r2SCAN+rVV10 gives K₃ErY₂Se₆ (#12) an effective hole mass parallel to a of 0.51 m_e, a mh* along b of 0.51 m_e and a hole effective mass mh* normal to the (001) plane of 3.0 m_e.

r2SCAN+rVV10 predicts that C₁₃H₁₄AgClN₂O₄S₂ (#2) has a hole effective mass at 11° from the a axis of 4.7 m_e and a hole effective mass at 15 degrees from the direction perpendicular to the ab plane of 15 m_e.